First-principles data

CHf$_2$Ti$_2$ [P-3m1]; DFT-r2SCAN; formation energy -0.38 eV per atom
Hf3TaSe6Te2 [P2/m]; HSE06+D3(BJ); formation energy -1.22 eV per atom
BiInSe [P2$_1$/m]; HSE06+D3(BJ); formation energy -0.33 eV per atom
AgAuCa [Imma]; DFT-PBEsol; formation energy -0.47 eV per atom
MgPbS$_3$Sn [Imm2]; MACE-MPA-0 (machine-learned potential); formation energy -0.73 eV per atom
BCCo$_4$Sc$_2$Si$_2$ [Amm2]; DFT-PBEsol; formation energy -0.65 eV per atom
Hf4ZrCu [P4/mmm]; DFT-PBEsol; formation energy -0.05 eV per atom
ClLaO$_3$Se [P2$_1$/m]; DFT-PBEsol; formation energy -2.06 eV per atom
La$_2$Mg [C2/c]; AM05 (remark: doubtful: it includes the strain energy of another functional's geometry); formation energy -0.03 eV per atom
Be$_2$Cd$_3$Se$_2$Te$_3$ [R3m]; DFT-PBEsol; formation energy -0.35 eV per atom
AlBiBrS$_4$Sb [Cm]; rVV10; formation energy -0.77 eV per atom
AuCu$_4$In [F-43m]; SevenNet-0 (machine-learned potential); formation energy 0.00 eV per atom
AsB$_4$P$_3$ [P6$_3$mc]; PET-MAD-S 1.6 (machine-learned potential); formation energy -0.36 eV per atom
AsGa$_2$In$_2$N$_3$ [P3m1]; PET-MAD-S 1.6 (machine-learned potential); formation energy -0.20 eV per atom
zirconium orthogermanate [I4$_1$/amd]; DFT-r2SCAN; formation energy -2.83 eV per atom
Al$_4$GeNi [P4/mmm]; LAK; formation energy -0.16 eV per atom
beta-molybdic oxide; DFT-HSE06; formation energy -1.87 eV per atom; vs lab value: MoO3 (orthorhombic MoO3 type, Pnma): formation enthalpy -180.3 kcal/mol (298 K)
NiRuZr$_4$ [I422]; r2SCAN+rVV10; formation energy -0.34 eV per atom
MgNSc$_3$ [Pm-3m]; DFT-r2SCAN; formation energy -0.93 eV per atom
AlCuRu [P-3m1]; DFT-HSE06; formation energy -0.36 eV per atom
Au$_2$CuInNi [P3m1]; BEEF-vdW; formation energy 0.14 eV per atom
MoW3N2 [Pmm2]; DFT-r2SCAN; formation energy -0.23 eV per atom
Fe3Sn2Pb [P-6m2]; DFT-r2SCAN; formation energy 0.16 eV per atom
Br$_6$CaLi$_2$Pb [R3]; AM05 (remark: doubtful: it includes the strain energy of another functional's geometry); formation energy -1.52 eV per atom